Computed values

[GGA-PBE] Cs2SnGeBr6 (P4/mmm): formation enthalpy = -1.33 eV atom⁻¹
[HSE06@PBE] Ta3NbO10 (Pmm2), +1.5% biaxial strain in the (001) plane: theoretical band gap = 3.53 eV
[GGA-PBEsol] Mg4ZnO5 (R-3m), -1% uniaxial strain along [0001]: strain energy = 0.987 meV atom⁻¹, uniaxial stress (tension positive) = -3.101 GPa
[GGA-PBEsol] epsilon-Cu3Sn (Pmmn), +2.4% biaxial strain in the (001) plane, other dimensions held: theoretical band gap = 0.00 eV; vs measured: unstrained Cu3Sn (phase not stated): band gap = 0 eV (a metal, no gap)